First-principles data

When MoReS₄ (space group Pm) is calculated with r2SCAN+D3(BJ), the theoretical smallest direct gap is 0.670 eV.

When the (010) surface of CuAlSTe (space group Cc) (7.9 Å film) is calculated with HSE, the theoretical smallest direct gap is 2.551 eV.

We ran LAK on the (110) face of NNb (space group I4₁md) (5.1 Å thick layer) and found that its theoretical smallest direct gap is 0.327 eV.

We ran HSE on a (100)-oriented slab of Bi₂CsF₇ (~7 Å thick, indexed on the ordered crystal's axes, outermost F replaced by Cl) and found that its theoretical smallest direct gap is 4.716 eV.

In experiments on Al2O3 (α (sapphire), R-3c), the band gap is 8.8 eV. When Al2O3 (space group C2/c) is calculated with sX-LDA, the theoretical smallest direct gap is 6.219 eV.

We ran HSE on CdMgTe₅Zn₃ (space group Imm2) and found that its theoretical smallest direct gap is 2.106 eV.

We ran HSE on the (112̄0) face of Pb₂SrTe₃ (space group P3̄m1) (11.5 Å thick layer) and found that its theoretical smallest direct gap is 1.367 eV.

We ran HISS on a 2D sheet of CaI₆Sr₂ (space group C2/m) (2-layer stack) and found that its theoretical smallest direct gap is 5.434 eV.

When the (010) surface of MgZn2Te3 (space group Cmc21) (11.4 Å film) is calculated with HSE, the theoretical smallest direct gap is 2.677 eV.

When the (11-20) surface of LiSnBr3 (space group R3c) (3.6 Å film) is calculated with GW (G0W0@r2SCAN), the theoretical smallest direct gap is 6.710 eV.

When La2SnI2 (space group P-3m1) is calculated with HSEsol, the theoretical smallest direct gap is 0.656 eV.

When the (100) face of Cd₂SeTe (space group P4/nmm) (4.2 Å thick layer) is calculated with r2SCAN+D4, the theoretical smallest direct gap is 0.967 eV.

When the (010) face of Bi₂GeSe₅Sn (space group Cm) (11.6 Å thick layer) is calculated with optB86b-vdW, the theoretical smallest direct gap is 1.017 eV.

We ran optPBE-vdW on the (010) face of Cd₂MgS₃ (space group Cmc2₁) (7.1 Å thick layer) and found that its theoretical smallest direct gap is 2.117 eV.

When the (001) surface of Pb2O3 (space group P21/c) (10.8 Å film) is calculated with HISS, the theoretical smallest direct gap is 2.456 eV.

When RbS₂Sb (space group P1̄) is calculated with TM, the theoretical smallest direct gap is 2.076 eV.